Simulation summary

Task: estimate the r2SCAN result for NbTaCa4N6 (#5).
Answer: average volume per atom 15 A^3/atom

Task: estimate the LDA result for Pb2Mg2Cs4As3P (#42).
Answer: average volume per atom 32 A^3/atom

Q: What does mBEEF give for HfTiPd2W2 (Imm2) (+0.75% uniaxial strain along [010])?
A: The average volume per atom is 17 A^3/atom.

Task: estimate the HSE06+D3(BJ) result for PtTiS2Se2 (#156) (-3% [1-100] uniaxial strain).
Answer: average volume per atom 19 A^3/atom